Simulation summary

HSE06 hybrid DFT predicts that a neutral Nb-on-W antisite (next to 3 S and 3 Te) in Nb2W2STe7 in P3m1 (36-atom cell, from the pure elements) (remark: doubtful: it includes the strain energy of another functional's geometry) has an E$_{f}$ of -1.8 eV.
vdW-DF-cx gives a neutral calcium monovacancy (site 1 of 2) in Ca$_{3}$Sb$_{2}$S$_{4}$Te$_{2}$ in No. 12 (33-atom supercell, elemental reference states) (remark: doubtful: it includes the strain energy of another functional's geometry) an E$_{f}$ of 6.7 eV.
DFT (PBEsol) predicts that neutral antisite germanium on the calcium sublattice in Pd$_{4}$Ca$_{2}$Ge$_{3}$Si in No. 115 (30-atom supercell, elemental reference states) has an E$_{f}$ of 3.1 eV.
PET-OMat-S (machine-learned potential) predicts that a neutral aluminum self-interstitial in In$_{6}$AlSb$_{7}$ (indium aluminum antimonide) in No. 44 (28-atom supercell, elemental reference states) has an E$_{f}$ of 1.5 eV.
BEEF-vdW predicts that neutral antisite phosphorus on the nitrogen sublattice (site 3 of 4) in CaP$_{2}$N$_{4}$ in No. 9 (28-atom supercell, elemental reference states) (remark: doubtful: it includes the strain energy of another functional's geometry) has an E$_{f}$ of 4.0 eV.
WC predicts that neutral antisite copper on the gold sublattice in Cs$_{4}$AuCuAs$_{2}$ (cesium gold copper arsenide) in No. 12 (32-atom supercell, elemental reference states) (remark: doubtful: it includes the strain energy of another functional's geometry) has an E$_{f}$ of 0.8 eV.
SCAN+rVV10 gives neutral antisite antimony on the gallium sublattice in GaAl$_{5}$Sb$_{6}$ (gallium aluminum antimonide) in No. 146 (48-atom supercell, elemental reference states) (remark: doubtful: it includes the strain energy of another functional's geometry) an E$_{f}$ of 1.6 eV.
PET-MAD-S 1.6 (machine-learned potential) gives a neutral arsenic monovacancy (site 2 of 4) in In$_{5}$Ga$_{2}$As$_{7}$ (indium gallium arsenide) in No. 119 (28-atom supercell, elemental reference states) an E$_{f}$ of 2.6 eV.